{"compound": "Ru(0001) (clean surface)", "system": "reaction Ru(EtCp)(NC4H4) → Ru(EtCp)* + NC4H4* (Ru(EtCp)(NC4H4) = (ethylcyclopentadienyl)(pyrrolyl)ruthenium) at a full inhibitor layer of butanethiol (bound by BuSH → C4H9S* + ½ H2; 5.7 per nm²), less one molecule per cell,, 1.57 nm² cell", "method": "r2SCAN+rVV10", "remark": "an unconfirmed saddle; the inhibitors move aside, over an unknown barrier", "reacting Ru···N separation at the transition state [angstrom]": 2.32, "shortest reacting Ru–C distance at the TS (of 5) [angstrom]": 2.22, "maximum reacting Ru-C separation at the transition state among 5 [angstrom]": 3.90, "Ru–Ru distance at the reaction center in the transition-state structure [angstrom]": 3.43}